compound, space group, system, theory, formation energy at the VBM for charge state +1 [eV], formation energy at the VBM for charge state 0 [eV], formation energy at the VBM for charge state -1 [eV]
GeSiO₄, "P3₁21, no. 152", "Ge-site vanadium, in the growth limit that most favours this defect", r²SCAN with HSE06 band edges, -2.77, 0.67, 5.74